1. K3SeS2 (Immm): r²SCAN+rVV10 mass density 2.17 g/cm³, decomposition energy ΔEd (compound minus competing phases) 36 meV per atom, energy of cohesion 3.02 eV per atom
2. NaMgH3 (Pnma): DFT-r2SCAN mass density 1.52 g/cm³, decomposition energy ΔEd (compound minus competing phases) -16 meV per atom, energy of cohesion 2.26 eV per atom